{"compound": "intermetallic Mg2PtGa2", "space_group": "C2/m, monoclinic", "method": "DFT-r2SCAN", "bare Drude plasma energy [eV]": 5.91, "lowest principal unscreened plasma frequency [eV]": 4.55, "lowest volume plasmon energy Ep [eV]": 14.14, "−Re(ε)/Im(ε) at a wavelength of 633 nm": 0.77, "solar absorptance αs (opaque) [%]": 29, "daylight transmission at 10 nm thickness [%]": 29}
{"compound": "intermetallic ScMgPt2Ga4", "space_group": "Amm2, orthorhombic", "method": "DFT-r2SCAN", "bare Drude plasma energy [eV]": 4.88, "lowest principal unscreened plasma frequency [eV]": 4.43, "lowest volume plasmon energy Ep [eV]": 14.95, "−Re(ε)/Im(ε) at a wavelength of 633 nm": 0.01, "solar absorptance αs (opaque) [%]": 39, "daylight transmission at 10 nm thickness [%]": 22}
{"compound": "MnAlCr4S8", "space_group": "F-43m", "method": "DFT-r2SCAN", "bare Drude plasma energy [eV]": 2.02, "lowest volume plasmon energy Ep [eV]": 20.79, "solar absorptance αs (opaque) [%]": 74, "daylight transmission at 10 nm thickness [%]": 59, "average interband contribution to Im(ε) in the 800–2500 nm range": 2.3}
{"compound": "HoReB4 (holmium rhenium boride)", "space_group": "Pbam, orthorhombic", "method": "DFT-r2SCAN", "bare Drude plasma energy [eV]": 2.60, "lowest principal unscreened plasma frequency [eV]": 2.05, "lowest volume plasmon energy Ep [eV]": 22.06, "solar absorptance αs (opaque) [%]": 53, "daylight transmission at 10 nm thickness [%]": 28, "hyperbolic bandwidth [eV]": 0.00}
{"compound": "intermetallic Ca2Zn4In3Al", "space_group": "P-4m2, tetragonal", "method": "DFT-r2SCAN", "bare Drude plasma energy [eV]": 5.93, "lowest principal unscreened plasma frequency [eV]": 5.39, "lowest volume plasmon energy Ep [eV]": 11.89, "−Re(ε)/Im(ε) at a wavelength of 633 nm": 0.02, "solar absorptance αs (opaque) [%]": 38, "daylight transmission at 10 nm thickness [%]": 20}
{"compound": "intermetallic ZnIn5Ga4", "space_group": "C2/m, monoclinic", "method": "DFT-r2SCAN", "bare Drude plasma energy [eV]": 7.53, "lowest principal unscreened plasma frequency [eV]": 6.93, "lowest volume plasmon energy Ep [eV]": 11.90, "−Re(ε)/Im(ε) at a wavelength of 633 nm": 2.6, "solar absorptance αs (opaque) [%]": 10, "daylight transmission at 10 nm thickness [%]": 12}
{"compound": "Zr6CuSb2 (zirconium copper antimonide)", "space_group": "P-62m, hexagonal", "method": "DFT-r2SCAN", "bare Drude plasma energy [eV]": 2.83, "lowest principal unscreened plasma frequency [eV]": 1.74, "lowest volume plasmon energy Ep [eV]": 16.86, "solar absorptance αs (opaque) [%]": 47, "daylight transmission at 10 nm thickness [%]": 23, "hyperbolic bandwidth [eV]": 0.00}
{"compound": "intermetallic Zr4CoGa12", "space_group": "Im-3m, cubic", "method": "DFT-r2SCAN", "bare Drude plasma energy [eV]": 4.56, "lowest volume plasmon energy Ep [eV]": 15.23, "−Re(ε)/Im(ε) at a wavelength of 633 nm": 0.11, "solar absorptance αs (opaque) [%]": 36, "daylight transmission at 10 nm thickness [%]": 23, "average interband contribution to Im(ε) in the 800–2500 nm range": 48}
{"compound": "Sc5Hf3N8 (scandium hafnium nitride)", "space_group": "R-3m, rhombohedral", "method": "DFT-r2SCAN", "bare Drude plasma energy [eV]": 6.05, "lowest volume plasmon energy Ep [eV]": 2.22, "optical transparency window width ΔE above the plasmon [eV]": 0.70, "−Re(ε)/Im(ε) at a wavelength of 633 nm": 4.2, "solar absorptance αs (opaque) [%]": 33, "daylight transmission at 10 nm thickness [%]": 95}
{"compound": "SrRhPdSn2", "space_group": "P4/nmm", "method": "DFT-r2SCAN", "bare Drude plasma energy [eV]": 4.42, "lowest principal unscreened plasma frequency [eV]": 3.00, "lowest volume plasmon energy Ep [eV]": 11.26, "−Re(ε)/Im(ε) at a wavelength of 633 nm": 0.74, "solar absorptance αs (opaque) [%]": 34, "daylight transmission at 10 nm thickness [%]": 47}
{"compound": "Tm5Ge3C", "space_group": "P6_3/mcm, hexagonal", "method": "DFT-r2SCAN", "bare Drude plasma energy [eV]": 2.09, "lowest principal unscreened plasma frequency [eV]": 1.25, "lowest volume plasmon energy Ep [eV]": 15.84, "solar absorptance αs (opaque) [%]": 53, "daylight transmission at 10 nm thickness [%]": 30, "hyperbolic bandwidth [eV]": 0.00}
{"compound": "intermetallic YGa2Sn", "space_group": "P4/mmm, tetragonal", "method": "DFT-r2SCAN", "bare Drude plasma energy [eV]": 7.23, "lowest volume plasmon energy Ep [eV]": 14.01, "−Re(ε)/Im(ε) at a wavelength of 633 nm": 0.51, "solar absorptance αs (opaque) [%]": 26, "daylight transmission at 10 nm thickness [%]": 15, "hyperbolic bandwidth [eV]": 0.00}